[DFT-r2SCAN] a-InGaZnO4 at a low density of 5.53 g/cm³, O atom (bonded to 2 In and 1 Ga; 3.21 Å from the defect) at an O vacancy (charge 0; the missing O was bonded to 3 In and 1 Ga; nearest metals In at 1.7 Å, Ga at 1.8 Å, In at 2.4 Å, In at 2.6 Å and Zn at 3.3 Å) (remark: not checked against measurements; a learned potential made the glass; with the core hole its sign may differ): O 1s binding energy shift in the initial-state approximation, relative to the O mean in the pristine film = -0.32 eV, O 1s binding energy shift without final-state effects, relative to the same atom in the absence of the defect = -0.09 eV
[DFT-r2SCAN] amorphous In-Zn oxide (In:Zn = 1:3), O atom (neighbours Zn at 1.87 Å (which has 3 O), Zn at 2.00 Å (5 O), Zn at 2.01 Å (4 O), In at 2.26 Å (6 O); 3.16 Å from the defect) at an O vacancy (charge 0; the missing O was bonded to 1 In and 3 Zn; nearest metals Zn at 1.7 Å, Zn at 1.8 Å, In at 2.0 Å, Zn at 2.4 Å and In at 3.3 Å) (remark: not checked against measurements; a learned potential made the glass; with the core hole its sign may differ): O 1s binding energy shift in the initial-state approximation, relative to the O mean in the pristine film = 0.11 eV, O 1s binding energy shift without final-state effects, relative to the same atom in the absence of the defect = 0.24 eV
[DFT-r2SCAN] amorphous mixed oxide of indium, gallium and zinc in the atomic proportions 2:3:1, O atom (bonded to 2 In and 1 Ga; 3.89 Å from the defect) at an O vacancy (charge +2; the missing O was bonded to 2 In, 1 Ga and 1 Zn; nearest metals Ga at 1.7 Å, Zn at 2.1 Å, In at 2.4 Å, In at 2.5 Å and In at 3.5 Å) (remark: not checked against measurements; a learned potential made the glass; includes a lasting rearrangement of the glass; without the cell's charged background, about 0.2 eV higher per unit of positive charge; with the core hole its sign may differ): O 1s binding energy shift in the initial-state approximation, relative to the O mean in the pristine film = -0.61 eV, O 1s binding energy shift without final-state effects, relative to the same atom in the absence of the defect = -0.67 eV
[DFT-r2SCAN] amorphous Ga-Zn oxide (Ga:Zn = 2:1), O atom (bonded to 2 Ga and 1 Zn; 3.95 Å from the defect) at interstitial H (charge +1; as a hydroxyl; nearest metals Zn at 2.2 Å, Zn at 2.4 Å, Zn at 2.5 Å, Ga at 2.7 Å and Zn at 2.9 Å) (remark: not checked against measurements; a learned potential made the glass; without the cell's charged background, about 0.2 eV higher per unit of positive charge; with the core hole its sign may differ): O 1s binding energy shift in the initial-state approximation, relative to the O mean in the pristine film = -0.11 eV, O 1s binding energy shift without final-state effects, relative to the same atom in the absence of the defect = 0.36 eV
[DFT-r2SCAN] amorphous mixed oxide of indium, gallium and zinc in the atomic proportions 4:2:3, O atom (bonded to 1 In, 1 Ga and 2 Zn; 3.56 Å from the defect) at an O vacancy holding one H (charge +1; as H on metal; the missing O was bonded to 2 In and 2 Ga; nearest metals Ga at 1.8 Å, Ga at 2.1 Å, In at 2.5 Å, In at 2.5 Å and Zn at 3.2 Å) (remark: not checked against measurements; a learned potential made the glass; without the cell's charged background, about 0.2 eV higher per unit of positive charge; with the core hole its sign may differ): O 1s binding energy shift in the initial-state approximation, relative to the O mean in the pristine film = -0.05 eV, O 1s binding energy shift without final-state effects, relative to the same atom in the absence of the defect = 0.09 eV
[DFT-r2SCAN] amorphous mixed oxide of indium, gallium and zinc in the atomic proportions 2:1:1, O atom (bonded to 4 In; 2.69 Å from the defect) at an O vacancy holding one H (charge -1; as H on metal; the missing O was bonded to 1 In, 1 Ga and 1 Zn; nearest metals Zn at 1.9 Å, In at 2.2 Å, Ga at 2.4 Å, Ga at 3.0 Å and Ga at 3.4 Å) (remark: not checked against measurements; a learned potential made the glass; metals trap two of the electrons, and in HSE06 such forms are almost never as stable as charge +1; includes a lasting rearrangement of the glass; without the cell's charged background, about 0.2 eV higher per unit of positive charge; with the core hole its sign may differ): O 1s binding energy shift in the initial-state approximation, relative to the O mean in the pristine film = -0.36 eV, O 1s binding energy shift without final-state effects, relative to the same atom in the absence of the defect = 0.04 eV
[DFT-r2SCAN] amorphous mixed oxide of indium, gallium and zinc in the atomic proportions 3:1:2, O atom (bonded to 2 In, 1 Ga and 1 Zn; 2.77 Å from the defect) at an O vacancy holding one H (charge -1; as H on metal; the missing O was bonded to 2 In and 2 Zn; nearest metals In at 1.3 Å, In at 1.7 Å, In at 2.8 Å, Zn at 3.8 Å and Ga at 3.8 Å) (remark: not checked against measurements; a learned potential made the glass; metals trap two of the electrons, and in HSE06 such forms are almost never as stable as charge +1; without the cell's charged background, about 0.2 eV higher per unit of positive charge; with the core hole its sign may differ): O 1s binding energy shift in the initial-state approximation, relative to the O mean in the pristine film = -0.35 eV, O 1s binding energy shift without final-state effects, relative to the same atom in the absence of the defect = -0.05 eV
[DFT-r2SCAN] amorphous mixed oxide of indium, gallium and zinc in the atomic proportions 4:1:1, O atom (bonded to 4 In; 2.81 Å from the defect) at interstitial H (charge -1; as H on metal; nearest metals In at 1.9 Å, In at 2.0 Å, Ga at 2.8 Å, In at 3.0 Å and In at 3.1 Å) (remark: not checked against measurements; a learned potential made the glass; usually not the lowest form at this charge; without the cell's charged background, about 0.2 eV higher per unit of positive charge; with the core hole its sign may differ): O 1s binding energy shift in the initial-state approximation, relative to the O mean in the pristine film = -0.40 eV, O 1s binding energy shift without final-state effects, relative to the same atom in the absence of the defect = -0.13 eV
[DFT-r2SCAN] amorphous In-Ga-Zn oxide (In:Ga:Zn = 1:1:2), O atom (bonded to 1 In and 2 Ga; 3.34 Å from the defect) at an O vacancy holding one H (charge -1; as H on metal; the missing O was bonded to 1 In, 1 Ga and 2 Zn; nearest metals Zn at 1.9 Å, Zn at 1.9 Å, In at 2.5 Å, Ga at 2.9 Å and In at 3.4 Å) (remark: not checked against measurements; a learned potential made the glass; it may ionize in a larger cell; metals trap two of the electrons, and in HSE06 such forms are almost never as stable as charge +1; includes a lasting rearrangement of the glass; without the cell's charged background, about 0.2 eV higher per unit of positive charge; with the core hole its sign may differ): O 1s binding energy shift in the initial-state approximation, relative to the O mean in the pristine film = -0.06 eV, O 1s binding energy shift without final-state effects, relative to the same atom in the absence of the defect = 0.35 eV